crystal & symmetry & case & method & result \\
\hline
Ti$_3$SnN & #221 & double counting: fixed, bands: r2scan, kelvin: 600 & r2SCAN+DMFT at 600 K with a fixed double counting, paramagnetic & DMFT-calculated electronic gap of the paramagnet 0.0 eV; DMFT mass enhancement 1/Z 1.44; max. long-lived local moment m$_z$ (DMFT, PM phase) 0.41 Bohr magnetons \\
V6Mo5Ir & Immm & - & PBEsol+DMFT at 600 K with a fixed double counting, paramagnetic & DMFT-calculated electronic gap of the paramagnet 0.0 eV; DMFT mass enhancement 1/Z 1.14; γ$_{DMFT}$ per f.u. 17.4 mJ/(mol K²); maximum instantaneous local moment along a single axis (DMFT) 1.80 Bohr magnetons; max. long-lived local moment m$_z$ (DMFT, PM phase) 0.10 Bohr magnetons \\
Sc$_3$PtGe$_3$ & #12 & - & PBEsol+DMFT at 600 K with a fixed double counting, paramagnetic & DMFT-calculated electronic gap of the paramagnet 0.0 eV; DMFT mass enhancement 1/Z 1.00; γ$_{DMFT}$ per f.u. 7.8 mJ/(mol K²); maximum instantaneous local moment along a single axis (DMFT) 0.91 Bohr magnetons; max. long-lived local moment m$_z$ (DMFT, PM phase) 0.00 Bohr magnetons \\
V3N2 & R-3c & - & r2SCAN+DMFT at 600 K with a fixed double counting, paramagnetic & DMFT-calculated electronic gap of the paramagnet 0.0 eV; DMFT mass enhancement 1/Z 1.28; γ$_{DMFT}$ per f.u. 9.8 mJ/(mol K²); maximum instantaneous local moment along a single axis (DMFT) 1.76 Bohr magnetons; max. long-lived local moment m$_z$ (DMFT, PM phase) 0.15 Bohr magnetons \\